Computed values

formula & symmetry & case & functional & remark & result \\
\hline
Y$_{4}$Pd$_{3}$Ge & #25 & neutral vacant palladium site (site 2 of 3), 32-atom cell, from the pure elements & MACE-MPA-0 (machine-learned potential) & - & formation energy 2.16 eV \\
MnPt6Ni5 & P2/m & (001) surface, 12.9 Å film & DFT-PBEsol & - & work function 5.43 eV \\
Zr$_{3}$InC & #221 & neutral vacant indium site, 40-atom cell & DFT (LDA) & - & density of states within about 0.4 eV of the Fermi level 0.639 states/eV per atom \\
SrCaZn$_{2}$Si$_{2}$ & #164 & neutral vacant calcium site, 24-atom cell, from the pure elements & PET-OMAD-S (machine-learned potential) & - & formation energy 3.44 eV \\
Mg2BN2Br & - & (010) film, about 10 Å thick & DFT (r2SCAN) & - & electron affinity 2.54 eV \\
Li$_{2}$CuPS$_{4}$ & #39 & - & hybrid DFT (HSE06) & - & density 2.619 g/cm³; mean distance to the nearest neighbour 2.177 Å; lattice constant a 7.819 Å; lattice constant b 7.767 Å; lattice constant c 9.881 Å; mean distance from Li to its 4 nearest neighbours 2.454 Å \\
GaAlBN$_{3}$ & #36 & neutral nitrogen interstitial, 24-atom cell & DFT (LDA) & - & net spin moment of the cell 1 μB; largest spin moment on one atom 0.263 μB \\
Sc$_{5}$ZrRu$_{6}$ & #12 & tantalum incorporated on the scandium sublattice (site 3 of 3), 1 in 10 & SOGGA & - & density of states within about 0.4 eV of the Fermi level 0.761 states/eV per atom \\
HfW2TiO8 & Imm2 & neutral O vacancy (site 1 of 4), 36-atom cell & hybrid DFT (HSE06) & - & density of states within about 0.4 eV of the Fermi level 0.159 states/eV per atom \\
IrNi & I41/amd & - & SevenNet-0 (machine-learned potential) & - & lowest optical phonon at the zone centre (negative if imaginary) 157.2 cm⁻¹ \\
NaCl-type indium monotelluride & - & tin incorporated on the indium sublattice, 1 in 16 & HISS & - & density of states within about 0.4 eV of the Fermi level 0.377 states/eV per atom \\
YbCuBi(10$\bar{1}$0) slab & #186 & 4.0 Å film & DFT-PBEsol & - & work function 3.68 eV \\
In3PAs2 & P3m1 & neutral In vacancy (site 6 of 6), 48-atom cell & DFT-PBEsol & doubtful: the moment doesn't fit the electron count, so bands are partly filled on this k-mesh & net spin moment of the cell 0.545 μB; largest spin moment on one atom 0.074 μB \\
LuCuCoP$_{2}$(100) slab & #119 & 7.5 Å film & DFT-PBEsol & - & work function 4.03 eV \\
magnesium silicide & #225 & molybdenum incorporated on the magnesium sublattice, 1 in 16 & AM05+SOC & doubtful: the moment doesn't fit the electron count, so bands are partly filled on this k-mesh & net spin moment of the cell 1.747 μB; largest spin moment on one atom 0.861 μB; largest orbital moment on one atom, in size 0.015 μB \\
Mg$_{2}$PdAu$_{8}$(001) slab & #12 & 12.4 Å film & hybrid DFT (HSE06) & - & density of states within about 0.2 eV of the Fermi level 0.246 states/eV per atom \\